Calculated properties

amorphous phase of TiO$_{2}$, reaction Ti-O + HBr → Ti-Br + H-O of one molecule with one Ti-O bond, at one 1.74 Å bond picked as typical, with the attacked Ti bonded to 6 O, and the leaving O to 2 Ti at an angle of 165° to the bond, in the product / r²SCAN+rVV10 (remark: a learned potential made the glass; other bonds change too; the molecule splits at another bond first; the attacked bond doesn't fully break) / Bader charge on the attacked Ti atom 2.28 e / atoms-in-molecules (AIM) net charge of the leaving oxygen -1.22 e / QTAIM charge of the molecule's Br atom -0.53 e / Bader charge on the transferred H atom 0.68 e